{"compound": "yttrium aluminum garnet (Y3Al5O12)", "method": "HSE06", "remark": "with a line 88% as strong at 365 cm⁻¹", "position of the strongest Raman peak above 50 cm⁻¹ (HSE06) [1/cm]": 788}
{"compound": "S1 Se2 Zn3", "space_group": "Cc, no. 9", "method": "HSE06", "position of the strongest Raman peak above 50 cm⁻¹ (HSE06) [1/cm]": 178, "HSE06-calculated scattering efficiency S of the strongest Raman band above 50 cm⁻¹ [10⁻⁹ per cm and steradian]": 30.9, "HSE06 Raman efficiency summed over all non-longitudinal modes above 50 cm⁻¹ [10⁻⁹ per cm and steradian]": 71.0, "HSE06 area fraction of the strongest peak in the Raman spectrum [%]": 44, "highest zone-centre vibrational wavenumber from HSE06, excluding the LO shift [1/cm]": 303}
{"compound": "O3 Sr1 Zn2", "space_group": "Immm, no. 71", "method": "HSE06", "position of the strongest Raman peak above 50 cm⁻¹ (HSE06) [1/cm]": 383, "HSE06-calculated scattering efficiency S of the strongest Raman band above 50 cm⁻¹ [10⁻⁹ per cm and steradian]": 24.6, "HSE06 Raman efficiency summed over all non-longitudinal modes above 50 cm⁻¹ [10⁻⁹ per cm and steradian]": 45.5, "HSE06 area fraction of the strongest peak in the Raman spectrum [%]": 54, "highest zone-centre vibrational wavenumber from HSE06, excluding the LO shift [1/cm]": 589}
{"compound": "MgHfO3 (magnesium hafnate)", "space_group": "R-3, no. 148", "method": "HSE06", "position of the strongest Raman peak above 50 cm⁻¹ (HSE06) [1/cm]": 676, "HSE06-calculated scattering efficiency S of the strongest Raman band above 50 cm⁻¹ [10⁻⁹ per cm and steradian]": 42.1, "HSE06 Raman efficiency summed over all non-longitudinal modes above 50 cm⁻¹ [10⁻⁹ per cm and steradian]": 130.3, "HSE06 area fraction of the strongest peak in the Raman spectrum [%]": 32, "highest zone-centre vibrational wavenumber from HSE06, excluding the LO shift [1/cm]": 676}